DFT results

Q: What does r2SCAN+D3(BJ) give for Nb1 S4 W1 (space group #166) ((2,2) superlattice)?
A: The formation energy is -0.9 eV per atom.

Task: estimate the LDA result for As1 Sb1 Se2 U2 (space group #11) ((2,2) superlattice).
Answer: magnetization M 0.8 Bohr magnetons per atom

Task: estimate the PBEsol result for NbMo2Ru3 (space group P-6m2).
Answer: a-axis lattice constant 2.762 Å, lattice parameter c 13.30 Å, ρ_calc 11.11 g/cc, average distance from each atom to its closest neighbor 2.686 Å and average distance between Ru and its 12 nearest neighbours 2.747 Å

Task: estimate the PBEsol result for C1 Zn2 (space group #225).
Answer: formation energy 0.7 eV per atom

Q: What does SevenNet-l3i5 (machine-learned potential) give for NaLiTi2S4 (space group P21/m) (2 + 2 superlattice)?
A: The Hill shear modulus is 32.13 GPa, the polycrystalline Young's modulus (Hill) is 81.52 GPa, the Poisson's ratio (Voigt–Reuss–Hill average) is 0.269, the isotropic aggregate VP is 5.777 km/s, the shear sound speed (polycrystalline) is 3.249 km/s and the Debye temperature from elastic constants is 416.0 K.

Task: estimate the HSE06 result for Cd2 Hg2 Mg2 S4 Se1 Te1 (space group #8) ((2,2) superlattice).
Answer: mean atomic volume 27 Å³/atom

Task: estimate the PBEsol result for Cr1 Ga1 Ru2 Zn1 (space group #59) ((2,2) superlattice).
Answer: mean atomic volume 13 Å³/atom

Task: estimate the PBEsol result for TiMnCo4Sn2 (space group P4/mmm) (1 + 1 superlattice).
Answer: mean atomic volume 13 Å³/atom

Task: estimate the r2SCAN result for Cr1 Ir1 Ni1 (space group #11).
Answer: formation energy 0.0 eV per atom

Task: estimate the HISS result for Bi2 Cu1 Fe3 Sb2 Te4 (space group #1) ((2,2) superlattice) (remark: not the ground state).
Answer: computed bandgap energy 0.0 eV

Task: estimate the r2SCAN result for As1 Ba2 Cu2 Sb1 (space group #51).
Answer: formation energy -0.9 eV per atom

Task: estimate the HISS result for O2 Pb3 Sn2 Sr3 (space group #166) ((1,1) superlattice).
Answer: mean atomic volume 26 Å³/atom

Q: What does PBEsol+SOC give for Fe1 Nb2 (space group #139)?
A: The magnetization M is 0.2 Bohr magnetons per atom.

Task: estimate the r2SCAN result for Ga1 Ir1 Si1 (space group #10) ((1,1) superlattice).
Answer: N(E) within ~0.4 eV of EF 0.305 states/eV per atom

Task: estimate the M06-SX result for Al1 Cr4 In1 Mn6 (space group #123) ((1,1) superlattice).
Answer: N(E) within ~0.4 eV of EF 0.204 states/eV per atom

Task: estimate the SG4 result for Ag1 Cd1 Cu1 Se4 Sn1 (space group #82).
Answer: reflectivity at 589 nm 22.18 %, refractive index at 589 nm 2.605, extinction coefficient at 589 nm 0.628, refractive index at 193 nm 1.800 and extinction coefficient at 193 nm 1.948

Q: What does r2SCAN give for CrWMn2O8 (space group Amm2) (1 + 1 superlattice) (remark: doubtful)?
A: The hole effective mass mh* harmonically averaged over directions is 1.772 m0.

Task: estimate the LDA result for As1 Ga2 In2 P1 Sb2 (space group #3) ((1,1) superlattice).
Answer: mean atomic volume 27 Å³/atom

Q: What does PET-MAD-S 1.6 (machine-learned potential) give for Au5 Pt1 (space group #123)?
A: The mean atomic volume is 17 Å³/atom.

Task: estimate the SevenNet-0 (machine-learned potential) result for V3Cr3Au2 (space group R32) (1 + 1 superlattice).
Answer: bulk modulus 183 GPa

Q: What does PET-OMat-S (machine-learned potential) give for Cr2TiTe2Se2 (space group Cm) (1 + 1 superlattice)?
A: The Hill shear modulus is 31.49 GPa, the polycrystalline Young's modulus (Hill) is 77.37 GPa, the highest zone-center phonon frequency of the computed cell is 226.8 cm⁻¹, the Poisson's ratio (Voigt–Reuss–Hill average) is 0.229, the isotropic aggregate VP is 3.869 km/s and the shear sound speed (polycrystalline) is 2.295 km/s.

Task: estimate the HSE06 result for Ge1 Ni2 Si1 Y1 (space group #28) ((2,2) superlattice).
Answer: formation energy -0.8 eV per atom

Q: What does PBEsol give for Nb2Ir3Ru3 (space group P-3m1) (2 + 2 superlattice)?
A: The N(E) within ~0.4 eV of EF is 0.960 states/eV per atom, the Hill shear modulus is 161.6 GPa, the polycrystalline Young's modulus (Hill) is 414.5 GPa, the Poisson's ratio (Voigt–Reuss–Hill average) is 0.282, the isotropic aggregate VP is 5.902 km/s and the shear sound speed (polycrystalline) is 3.250 km/s.

Task: estimate the r2SCAN result for Al3 Cu1 Pt1 (space group #13) ((2,2) superlattice) (remark: doubtful: the k-mesh, or the interpolation on it, may be too coarse).
Answer: N(E) within ~0.4 eV of EF 0.174 states/eV per atom